First-principles data

optB88-vdW//rev-vdW-DF2 gives the dissociation of adsorbed H2O2 into adsorbed OOH and H on Cl-precovered Mo(110) (8.9 Cl atoms per nm²) (1.12 nm² cell) (remark: the same calculation in rev-vdW-DF2 missed its lab check on clean surfaces' barriers; only an estimate, as no saddle converged; a reactant or product has no intact minimum; the clean surface's value is doubtful) an ETS(covered) − ETS(clean), both relative to the gas phase of 1.65 eV.
r²SCAN predicts that the vacancy-P pair (V_C–P_C) in 4H-silicon carbide (on the hexagonal site of C and the hexagonal site of C, net spin 1 μB at charge 0 and 0 μB at charge -1) (remark: one charge is never the lowest (negative U); the carrier changes its orbital on the way; such barriers missed their lab check, and real ones can be far lower) has a classical electron capture barrier at charge 0 from the configuration coordinate diagram of 0.01 eV, a Marcus barrier for conduction-band electron capture by the 0 charge state of 0.02 eV and a Marcus hole-capture barrier, q = -1 of 0.56 eV.
r2SCAN-D4//ωB97X-D3(BJ) gives the gas-phase ligand exchange HfH3(CH3O) + BH3 → HfH4 + BH2OCH3 (remark: not checked against measurements) a ΔrH(298 K) of 70.8 kJ mol⁻¹.
harmonic transition-state theory on RPBE//rev-vdW-DF2 predicts that the surface reaction SiH3Cl* → SiH2Cl* + H* on silicon-terminated tetragonal WSi2(112) precovered with 4.8 CH3/nm² (1.24 nm² cell) (remark: the surface itself rearranges; the layer rearranges into a higher form than its reference, and a lower one may exist) has a base-10 logarithm of the per-site reverse rate constant in s⁻¹ at 300 °C and unit coverages of 2.6 and a log10 of the reactive sticking coefficient at 300 °C, neglecting site blocking by the layer of -21.4.
CCSD(T)//ωB97X-D3(BJ) gives the vapor-phase ligand metathesis of SiH3N(CH3)2 with TiCl4 giving SiH2ClN(CH3)2 and TiHCl3 (remark: not checked against measurements; the saddle lies below the separated products; its basis overbinds saddles with such heavy atoms, so the barrier is probably too low) an enthalpic barrier at 298 K from infinitely separated reactants along the singlet reaction path of 43.5 kJ mol⁻¹.
rev-vdW-DF2//r2SCAN+rVV10 gives the reaction N2H4(g) + C2H5* → N2H3* + C2H6(g) (exchange with a surface group; the molecule's H atom bonds to the surface group's C atom, and the rest of the molecule stays on the surface) at a surface Ga atom on GaN (10-10) surface, otherwise clean (a neighbouring N bears H, 1.32 nm² cell) (remark: not checked against measurements) an Ea from the adsorbed state of 1.97 eV, a transition-state energy relative to the separated reactants of -0.03 eV and a barrier for the back reaction of the adsorbed products of 0.85 eV.
BEEF-vdW on rev-vdW-DF2 geometries gives an ordered monolayer of the sulfonic acid C8H18O3S (R-SO3H → RSO3* + ½ H2, R = octyl) on bare Pt(111) surface (5 molecules per nm², 1 per cell) (remark: not checked against measurements) a work function of the surface without the monolayer of 5.92 eV.
RPBE on r2SCAN geometries predicts that Ta_i migration in vanadium mononitride in P-6m2 (remark: not checked against measurements; a lower path may be missing) has a migration energy in the (001) plane of 3.35 eV and a solution energy at the highest saddle point, relative to bulk Ta of 12.51 eV.